Computed values

With revPBE, we obtain for MnFeNiAl (F-43m) a net magnetization of 1.00 μB/atom.
Calculations on Ru2CaSrO6 (I-42m) with DFT-LDA yield a net magnetization of 0.29 μB/atom.
With PBE+U, we obtain for AuGdAs (Pnma) a net magnetization of 2.42 μB/atom.
Calculations on Ni2PtCo3Fe2 (Pmmm) (-2% biaxial strain parallel to (001)) with DFT (PBEsol) yield a net magnetization of 1.46 μB/atom.